r²SCAN molecular dynamics run on WSe2 (monolayer), recoil ejection of Se from the surface, 7.022 eV recoil of the topmost Se atom (3 Se-W bonds to the surface) at 50° to the outward normal, random open azimuth, 1.51 nm² supercell, 0 K, one trajectory finished: largest force drawing Se back toward the surface = 2.75 eV/Å, height gained by the selenium atom at the force maximum = 0.48 angstrom, ejection angle from the surface normal as the Se clears the surface = 27 degrees, parallel kinetic energy E_∥ of Se on clearing the surface = 0.08 eV, total kinetic energy of the slab atoms at the moment the Se comes clear = 0.83 eV, maximum slab-atom displacement d_max as the Se clears the surface = 0.31 angstrom